## gaseous CH3CF=CH2, name: 2-fluoropropene
binary-encounter-Bethe (BEB) theory on G0W0 levels//ωB97X-D3(BJ) results
remark: not checked against measurements
total EI cross section (12 eV): 0.238 Å²
total EI cross section (15 eV): 0.700 Å²
total EI cross section (20 eV): 2.31 Å²
total EI cross section (30 eV): 5.09 Å²
total EI cross section (50 eV): 7.68 Å²
total EI cross section (70 eV): 8.44 Å²